Task: estimate the ωB97M(2) with measured sublimation enthalpies result for W(CH3)6(g) + 3 H2(g) → W(s) + 6 CH4(g) (remark: the same calculation in ωB97M-V missed its lab check).
Answer: ΔH(298 K) of reaction -7.15 eV